DFT results

LaO$_{4}$Y in Cm, no. 8 by HSE06 -> calculated band gap 5.52 eV